First-principles data

With r2SCAN+rVV10//rev-vdW-DF2, we obtain for the reaction SiH3OH* → SiH2OH* + H* on Si-terminated Mo3Si(110) (remark: not checked against measurements) a ΔE_rxn (species adsorbed separately) of 0.13 eV. With rev-vdW-DF2//r2SCAN+rVV10, we obtain for the etch step *RuOCl + *Cl → RuOCl2(g) (the Ru is an adatom, and takes Cl from the terrace) on Ru(0001) with a terrace Cl density of 6.0 per nm² (1.01 nm² cell) (remark: not checked against measurements; its electronic state is in doubt) a ΔE_rxn (to adsorbed products) of -0.05 eV. With RPBE//r2SCAN+rVV10, we obtain for the reaction TiCl4 → TiCl3* + Cl* (dissociative adsorption) on bare W(110) surface (1.13 nm² cell) (remark: not checked against measurements; other bonds change too) an E_rxn (product vs. separated reactants) of -1.69 eV. Calculations on the reaction O-H* + Ru(EtCp)2 → O-Ru(EtCp)* + EtCpH (Ru(EtCp)2 = bis(ethylcyclopentadienyl)ruthenium) at a full inhibitor layer of CF3COOH (bound by CF3COOH + OH* → C2O2F3* + H2O; 3.4 per nm²), less one molecule per cell, on amorphous SiO2 film surface with an areal OH density of 4.1/nm² (1.45 nm² cell) with HSE06-D3(BJ)//r2SCAN+rVV10 (remark: not checked against measurements; one patch of a glass that a learned potential made; the slab has a lower form) yield an energy change of reaction from isolated reactants to adsorbed products of 1.48 eV.